With r2SCAN, we obtain for K$_3$Ta$_3$O$_6$(BO$_3$)$_2$ (P$\bar{6}$2m) a heat of formation of -2.9 eV per atom.